Calculated properties

Crystal, Space group, System, Method, Remark, Result
AlN(10-10) surface with every topmost Al capped by one OH and every topmost N by one H, -, "Cl atom (no bond to the surface; accepting an H bond from N, accepting 2 H bonds from O) of reacted SiCl4 (split into Cl3Si (on O) and Cl (with no bond to the surface)), adsorbed at an areal density of 1.08/nm²", r2SCAN+rVV10, "the surface is metastable, as it has a lower form; other products may be lower", hydrogen-bond length from H to its acceptor (accepted from N) 2.16 Å; shortest hydrogen-bond length from H to its acceptor (accepted from O) 1.89 Å; height above the adsorbate-free surface's top heavy atom 1.2 Å
cubic gold, #225, substitutional Ca on the Au site at the maximum of the generalized stacking fault energy (GSFE) curve for 1/6[11-2] slip on the (111) plane, r2SCAN, not checked against measurements, "segregation energy (on the site nearest the fault plane, negative if bound) -0.083 eV; change in the fault energy per 1% of sites (estimated for a dilute random solution) -1.9 mJ/m²"
gaseous NiS, -, name: nickel monosulfide, CCSD(T)//ωB97X-D3(BJ), not checked against measurements; a ground state's spin is unsure; spin-contaminated, adiabatic electron affinity 1.64 eV
gas-phase dissociative ionization e⁻ + Se(SiMe3)2 → Se(SiMe3) + SiMe3⁺ + 2 e⁻, -, -, r2SCAN-D4//ωB97X-D3(BJ), not checked against measurements, thermochemical threshold energy at 0 K 9.70 eV
Si27C18O45H54 model of organosilicate glass (SiCOH) with a methyl-to-silicon ratio of 2:3, -, "reaction Si-CH3 + H2O → Si-OH + CH4 of one molecule with one Si-CH3 bond, pre-reactive complex, single site picked for low TS energy, d(Si–C) = 1.83 Å, attacked Si coordination 3 O + 1 C, leaving C coordination 3 H + 1 Si, angles to the bond at C = 110°, 111°, 113°", r2SCAN+rVV10, the glass is a bond-switching model, distance from the attacked Si to the leaving C 1.83 Å; distance from the attacked Si to the molecule's O 4.69 Å; distance from the molecule's O to the transferred H 0.97 Å; distance from the leaving C to the transferred H 4.10 Å
decomposition of adsorbed SiH2OCH(CH2N(CH3)2)(CH3) to adsorbed dmap and SiH2 on Ni-terminated δ-phase Ni2Si(100) (lattice parameters b < a < c), -, dmap: 1-dimethylamino-2-propoxide, RPBE//rev-vdW-DF2, a much lower path may exist, activation barrier from the adsorbed reactant 1.27 eV
"Cl-capped silicon (100)-(2×1) surface, one Cl on each atom of the dimers", -, "reaction Cl* + SiHCl3 → H* + SiCl4, 1.18 nm² surface unit cell, gas-phase pressure of 10 Pa", transition-state theory on r2SCAN+rVV10, this method missed its lab check on sticking probabilities, "log10 of the net rate per site in s⁻¹, ignoring competing reactions (150 °C) -20.9; log10 of the net rate per site in s⁻¹, ignoring competing reactions (250 °C) -17.0; log10 of the net rate per site in s⁻¹, ignoring competing reactions (350 °C) -14.3; log10 of the net rate per site in s⁻¹, ignoring competing reactions (450 °C) -12.3"
the reaction CH3C(CH)OH* → CH3C(CH)O* + H* on Cu(111), -, -, RPBE//rev-vdW-DF2, not checked against measurements, reaction energy (each species adsorbed separately) 0.05 eV
amorphous In-Ga-Zn oxide (In:Ga:Zn = 1:4:1), -, "O atom (bonded to 1 In, 1 Ga and 1 Zn at 1.84 to 2.01 Å), defect-free, quenched sample 1", r2SCAN, such values missed their lab check; a learned potential made the glass, quadrupole coupling C_Q of ¹⁷O 5.40 MHz; field-gradient asymmetry η 0.27
monoclinic indium gallium zinc oxide, #10, "Ir substituting for Ga, Ga and Zn ordered in rows, charge +1, spin 1/2, about Cs symmetry, nucleus: Ir with 5 O at 1.89 to 2.06 Å, part of the defect and with the most spin", HSE06, "transition-metal guests' couplings missed their lab check; much of the isotropic part may be the PAW potential's error; the PAW potential made test molecules' isotropic parts too large; the orbital term is left out, and may be large; the isotropic part lacks core polarization; in a test radical the isotropic part was over 25% off the all-electron value", isotropic ¹⁹³Ir hyperfine coupling a -86.0 MHz
HfZrO4, Pc, "interstitial O next to interstitial O, polar orthorhombic phase, Hf and Zr in alternate (001) planes, charge -1, spin 1/2, about C1 symmetry, nucleus: Hf with 8 O at 2.03 to 2.31 Å, 4.31 Å from the atom with the most spin", r2SCAN on HSE06 geometries, this charge is never the stable one, net spin on the atom (in its Voronoi cell) 0.017 electrons
the gas-phase reaction WCl5(NiPr2) → WCl5 + NiPr2, -, -, PBE0-D3(BJ), not checked against measurements; spin-orbit coupling is treated only roughly, bond dissociation enthalpy at 298 K 169.5 kJ/mol; reaction entropy at 298 K and 1 bar 219 J/(mol K)
N at the Σ5 (310)[001] symmetric tilt grain boundary in bcc Mo, -, "interstitial, 1.27 solute atoms per nm²", PBEsol + Landauer transport, the same calculation in r2SCAN missed its lab check on pure metals' clean boundaries; may not be converged, specific resistance added to the clean boundary's 0.13 fΩ m²; specific resistance 0.767 fΩ m²; mean electron reflection probability 49.2 %; Landauer conductance per area 0.6423 ×10¹⁵ S/m²
amorphous TiO2 film surface with an areal OH density of 4.1/nm², -, "full inhibitor layer of pyridine (bound by pyridine + H* → C5H6N*), 1.46 nm² periodic slab, molecular surface concentration 1.4 nm⁻²", optB88-vdW//r2SCAN+rVV10, r2SCAN+rVV10 missed its lab check on layers' densities and losses; one more molecule would fit; one patch of a glass that a learned potential made, mean reaction energy per molecule -1.39 eV; reaction energy of putting back the most weakly held molecule -1.17 eV
the reaction CH3C* → CH3* + C* on Ru(0001), -, -, harmonic transition-state theory on r2SCAN+rVV10//rev-vdW-DF2, "the same calculation in rev-vdW-DF2 missed its lab check on barriers; a stray imaginary mode, so a lower structure may lie near", "log10 of the forward rate constant in s⁻¹ (200 °C) -1.8; log10 of the forward rate constant in s⁻¹ (300 °C) 0.8; log10 of the forward rate constant in s⁻¹ (400 °C) 2.6; log10 of the backward rate constant in s⁻¹ (300 °C, per site at unit coverages) 1.8"
a-HfO2 between two Ti3AlC(001) contacts, -, model's only Al atom bonded to four Ti and two O in the electrode in a stack, PBEsol on r2SCAN geometries, atoms' shifts narrowly missed their lab check; one small model of the interface; the stack's own moments are left out; the frozen core made Al's shifts 12% off in test molecules, initial-state Al 2p binding-energy shift (relative to the mean line inside the electrode) 0.33 eV
amorphous phase of In-Ga-Zn-O with 3:1:1 cation stoichiometry, -, "O atom (bonded to 3 In and 1 Ga; 2.88 Å from the defect) at interstitial H (charge +1; as a hydroxyl; nearest metals In at 2.4 Å, In at 2.5 Å, In at 2.6 Å, Ga at 3.1 Å and In at 3.1 Å)", LAK on r2SCAN geometries, such values missed their lab check; a learned potential made the glass, quadrupole coupling C_Q of ¹⁷O -3.09 MHz
intermediate in the aqueous oxidation of the Si-Si bond of SiH-Si under the dimer of a nine-atom cage cut from Si(100) and capped with H (a cluster model of silicon) by HO2⁻, -, "3 further explicit waters, etchant at 1 mol/L, multistep oxidation; at this point: with the bond whole", B3LYP-D4/C-PCM, -, Si-Si distance (bond to the leaving group) 2.371 Å
EtNH2 adsorbed on a free monolayer of MoS2, -, "non-dissociative adsorption, θ = 0.72 nm⁻²", r2SCAN+rVV10, -, net Bader charge on the adsorbate 0.04 e; vacuum level shift on adsorption -0.42 eV
beta-Si3N4, P63/m, "Ge on Si's site next to O on N's site, charge -1, on the N site with 3 Si at 1.73 Å", r2SCAN, -, Bader charge of N (one atom 1.8 Å from the defect's centre) -2.15 e; Bader charge of N (mean over 2 atoms 1.9 Å from the defect's centre) -2.15 e; Bader charge of Si (one atom 2.8 Å from the defect's centre) 3.11 e; Bader charge of Si (one atom 2.9 Å from the defect's centre) 3.15 e; Bader charge of Si (mean over 3 atoms 3.0 Å from the defect's centre) 3.12 e; Bader charge of N (one atom 3.1 Å from the defect's centre) -2.33 e
amorphous phase of In-Ga-Zn-O with 10:1:1 cation stoichiometry, -, "O vacancy (charge +1; the missing O was bonded to 3 In and 1 Zn; nearest metals In at 2.2 Å, In at 2.2 Å, Zn at 2.7 Å, In at 2.8 Å and Zn at 3.7 Å)", HSE06 on r2SCAN geometries, not checked against measurements; a learned potential made the glass; this form is never the stable one in HSE06, "standard deviation of the whole ESR pattern from In, Ga and H hyperfine splittings 495.8 mT; standard deviation of the whole ESR pattern from In, Ga and H hyperfine splittings (without the nucleus that adds most) 34.2 mT; participation ratio of the spin (as a share of a cell of about 180 atoms) 0.030"
single N-for-S substitution in a freestanding 2H-WS2 monolayer strained in plane to εxx = εyy = +4%, -, -, rev-vdW-DF2, not checked against measurements, formation energy when neutral (from N2 gas and α-S) 1.81 eV
gas-phase dissociative electron attachment e⁻ + Se(vinyl)2 → Se(vinyl)⁻ + C2H3, -, -, r2SCAN-D4//ωB97X-D3(BJ), not checked against measurements, thermochemical threshold energy at 0 K 0.81 eV
reaction SiF* + H* → HF* + Si* on Ru/Si-terminated CsCl-type RuSi(110), -, -, rev-vdW-DF2, -, F-Si distance in the transition state (breaking bond) 2.00 Å; F-H distance in the transition state (forming bond) 1.15 Å; magnitude of the transition state's imaginary frequency (rigid slab) 851 cm-1; net Bader charge on the adsorbate in the transition state 0.38 e; zero-point correction to the forward barrier -0.08 eV